With r²SCAN-L, we obtain for orthorhombic GaCa2Si (space group Amm2) a heat of formation of -0.58 eV per atom. Calculations on Pd2CuSn (space group I4/mmm) (-1.5% biaxial strain in the (010) plane) with hybrid DFT (HSE06) yield a cell volume per atom of 15.3 A^3/atom. With DFT (r2SCAN), we obtain for ZrTi3Si4 (space group Cm) (-1% uniaxial strain along [100]) a lowest zone-center optical phonon frequency (negative if imaginary) of 160.4 cm^-1. Calculations on orthorhombic InZnCoHf (space group Imm2) with hybrid DFT (HSE06) yield a computed energy band gap of 0.15 eV. With DFT (PBEsol), we obtain for CsCl-type RuV (biaxially strained by -1% in the (111) plane) a N(E) within ~0.2 eV of EF of 1.560 states/eV per atom, an average Fermi velocity of 3.097 10⁵ m/s, a strain energy of 3.466 meV/atom and an avg. in-plane stress (+ = tension) of -4.400 GPa. Calculations on tetragonal Pd4Li4Ge (space group I4/mmm) with r²SCAN+rVV10 yield a N(E) within ~0.2 eV of EF of 0.420 states/eV per atom. Calculations on orthorhombic Hg2CdSTe2 (space group C222) with DFT (r2SCAN) yield a lowest zone-center optical phonon frequency (negative if imaginary) of -34.22 cm^-1. Calculations on orthorhombic SnSTe (space group I2_12_12_1) (uniaxial ε_[100] = -3%, ε⊥ = 0) with DD-RSH-CAM+SOC yield a computed minimum direct energy gap of 2.051 eV.